MACE-MPA-0 (machine-learned potential) run on Mn2CoO3 (space group Immm), -1.6% biaxial strain in the (001) plane finished: energy relative to the unstrained cell = 4.755 meV/atom, mean in-plane stress, positive in tension = -4.249 GPa
DFT-PBEsol run on CoRuGeSi (space group P4mm, #99), (110) biaxial strain, ε = -2% finished: volume = 12.4 Å³ per atom
DFT-PBE run on ordered Al0.75In0.25P (space group Amm2, #38), atomic ordering with Imm2 symmetry finished: calculated band gap = 1.42 eV
DFT-PBEsol run on Pb2ZrRuO6 (space group I4mm) finished: magnetic moment = 0.20 μB per atom
PBE+D3 run on InGa2As2Sb (space group P3m1, #156) finished: formation energy = -0.19 eV per atom
r2SCAN0 run on Mg2SnGeO6 (space group R3, #146) finished: calculated smallest direct gap = 5.580 eV
DFT-r2SCAN run on CoGa3O6 (space group R3, #146) finished: largest spin moment on one atom = 0.000 μB
DFT (LDA) run on MgCdZn2O4 (space group P3m1, #156) finished: formation energy = -1.91 eV per atom
rev-vdW-DF2 run on ordered Sn0.5Ge0.5Se (space group Pmc21, #26), uniaxial strain ε = +2% along [100] finished: lattice constant a = 4.111 Å, lattice constant b = 4.375 Å, lattice constant c = 11.31 Å, density = 5.704 g/cm³, mean distance to the nearest neighbour = 2.644 Å, shortest distance from Sn to its first shell of neighbours = 2.823 Å
DFT (LDA) run on Heusler VMn2Al (space group Fm-3m) (remark: doubtful) finished: lowest optical phonon at the zone centre (negative if imaginary) = 260.4 cm⁻¹
DFT (LDA) run on Mo2S3Se (space group Pmn21) (remark: doubtful: it includes the strain energy of another functional's geometry) finished: formation energy = -0.99 eV per atom
MACE-MPA-0 (machine-learned potential) run on ordered Si0.5Sn0.5 (space group R-3m, #166) finished: elastic constant C44 = 18.72 GPa, Poisson's ratio (Hill average) = 0.352, Vickers hardness (empirical estimate) = 2.698 GPa, longitudinal speed of sound in a polycrystal = 4.167 km/s, transverse speed of sound in a polycrystal = 1.992 km/s, elastic Debye temperature = 222.1 K
DFT-r2SCAN run on CsCl-type TiFe, (001) biaxial strain, ε = +3.6% (remark: doubtful) finished: density of states within about 0.2 eV of the Fermi level = 0.204 states/eV per atom
PET-OMAD-S (machine-learned potential) run on ZnTiIr2 (space group Fm-3m, #225), (111) biaxial strain, ε = -0.8% finished: volume = 13.7 Å³ per atom
DFT-PBEsol run on fcc Hf finished: elastic constant C44 = 66.37 GPa, Poisson's ratio (Hill average) = 0.311, longitudinal speed of sound in a polycrystal = 3.539 km/s, transverse speed of sound in a polycrystal = 1.855 km/s, elastic Debye temperature = 222.3 K; vs expt.: Hf (P63/mmc): longitudinal speed of sound = 3671 m/s, Debye temperature = 252 K (99.96% purity); Hf (hcp, P63/mmc): Poisson's ratio = 0.26, transverse speed of sound = 2000 m/s, or 2 km/s
PBE+D3(BJ) run on NbWN2I2 (space group Cm, #8) finished: density of states within about 0.2 eV of the Fermi level = 0.322 states/eV per atom